Simulation summary

Compound, Symmetry, Case, Functional, Remark, Result
MnPd4Pt, C2/m, +2% biaxial strain in the (001) plane, HSE06, -, net spin moment 0.1 μB per atom
Ca2BiNbO6, C2/m, uniaxial strain ∥ [010]: -2%, GLLB-SC, doubtful, me* 0.63 mₑ